{"compound": "amorphous HfO2 with 6.7 OH per nm²", "system": "reaction O-H* + HfCp2Me2 → O-Hf(C5H5)Me2* + CpH (HfCp2Me2 = bis(cyclopentadienyl)dimethylhafnium) at a full inhibitor layer of (dimethylamino)trimethylsilane (bound by SiMe3(NMe2) + H* → SiC3H9* + C2H7N; 2.5 per nm²), less one molecule per cell,, 1.19 nm² cell, gas at 10 Pa", "method": "transition-state theory on optB88-vdW//r2SCAN+rVV10", "remark": "not checked against measurements; from a constrained structure, not a true saddle; one patch of a glass that a learned potential made; with estimated vibrations", "log10(net TOF / s⁻¹) at 150 °C, without competing reactions": -16.6, "log10(net TOF / s⁻¹) at 250 °C, without competing reactions": -13.6, "log10(net TOF / s⁻¹) at 350 °C, without competing reactions": -11.8}
{"compound": "OH-terminated amorphous SiO2 (4.1 OH nm⁻²)", "system": "reaction O-[C8H11O2Si]* + MoCl5 → O-MoCl4* + [C8H11O2Si]Cl at a full inhibitor layer of trimethoxy(phenyl)silane (bound by SiPh(OMe)3 + H* → SiC8H11O2* + CH4O; 2.1 per nm²), supercell area 1.45 nm², p_gas = 10 Pa", "method": "transition-state theory on rev-vdW-DF2//r2SCAN+rVV10", "remark": "not checked against measurements; an unconfirmed saddle; one patch of a glass that a learned potential made; the slab has a lower form; with estimated vibrations", "log10(net TOF / s⁻¹) at 250 °C, without competing reactions": -16.9, "log10(net TOF / s⁻¹) at 400 °C, without competing reactions": -13.4, "log10(net TOF / s⁻¹) at 550 °C, without competing reactions": -11.1}